Simulation summary

Compound, System, Functional, Remark, Energy of segregation from the same kind of site in bulk NiAl to the most stable site (negative if bound) [eV]
NiAl (CsCl-type) Σ9[1-10](221) STGB with Ru on Al sites, solute coverage 1.35 atoms/nm², DFT (r2SCAN), not checked against measurements; a lower structure may exist, -0.97